DFT results

1. monoclinic francium lead antimonide FrPbSb in C2/m, no. 12: HSE06 computed electronic band gap 0.0 eV
2. cubic lithium protactinium titanium oxide Li3PaTi4O12 in Im-3, no. 204: HSE06 computed smallest direct gap 3.11 eV, computed band gap with SOC 3.08 eV, computed smallest same-k valence-to-conduction gap with SOC 3.11 eV
3. orthorhombic hafnium titanium arsenide Hf3Ti4As4 in Immm, no. 71: r²SCAN E_form -0.9 eV/atom
4. triclinic rubidium tin sulfide Rb2SnS3 in P-1, no. 2: r2SCAN+rVV10 Sn–S nearest-neighbor distance 2.34 Å, Rb–S nearest-neighbor distance 3.26 Å
5. YCuAl11 in C2/m: r²SCAN (ρλ)_max (worst transport axis) 11.5 ×10⁻¹⁶ Ω m²
6. cubic intermetallic Nb3Ni6Al2 in Im-3m, no. 229: r²SCAN niobium 4d occupation number per atom 4.3, occupied Nb 4d band centre relative to EF -2.39 eV, nickel 3d occupation number per atom 8.8, occupied Ni 3d band centre relative to EF -2.50 eV, aluminum 3p occupation number per atom 2.5, occupied Al 3p band centre relative to EF -3.74 eV
7. monoclinic yttrium manganese silicide YMn3Si2 in C2/m, no. 12: r²SCAN magnetization M 0.0 μ_B/atom
8. triclinic C24H24MnN2O8 in P-1, no. 2: r2SCAN+rVV10 nitrogen 2p occupation number per atom 3.3, occupied N 2p band centre relative to the VBM -5.53 eV, hydrogen 1s occupation number per atom 0.6, occupied H 1s band centre relative to the VBM -7.74 eV, manganese 3d occupation number per atom 5.2, occupied Mn 3d band centre relative to the VBM -1.84 eV
9. RbYMgTe3 in Cmcm: r2SCAN+rVV10 elastic constant C11 54.0 GPa, elastic constant C12 13.1 GPa, elastic constant C13 12.0 GPa, elastic constant C22 27.1 GPa, elastic constant C23 7.8 GPa, elastic constant C33 62.8 GPa
10. trigonal molybdenum manganese gallium nitride MoMnGaN in P-3m1, no. 164: r²SCAN elastic constant C11 231 GPa, elastic constant C12 131 GPa, elastic constant C13 106 GPa, elastic constant C33 295 GPa, elastic constant C44 83.4 GPa, elastic constant C14 -3.5 GPa
11. tetragonal CuSbAs2 in I-42d, no. 122: r2SCAN+rVV10 absorptance averaged over the solar spectrum in the opaque limit 52 %, visible light transmittance of a 10 nm film 27 %, width of the photon-energy range with hyperbolic dispersion 0.00 eV, average interband ε₂ between 800 and 2500 nm 23
12. L21 Au2CuAl: r²SCAN N(EF) with SOC 0.25 per eV per atom
13. monoclinic cesium barium plutonium oxide Cs2Ba2PuO6 in C2/m, no. 12: r²SCAN E_above_hull 41 meV/atom, E_coh per atom 4.90 eV/atom, calculated density 5.69 g cm⁻³, ΔEf with SOC -2.608 eV/atom
14. BaLa2PdO5 in P4/mbm: r²SCAN mh (∥ ab) 5.8 m₀, c-axis hole mass mh,c 1.8 m₀
15. cubic intermetallic TiCoPdAl in F-43m, no. 216: r²SCAN magnetization M 0.0 μ_B/atom
16. tetragonal lanthanum zinc antimonide La4Zn3Sb8 in I-42m, no. 121: r2SCAN+rVV10 computed electronic band gap 0.0 eV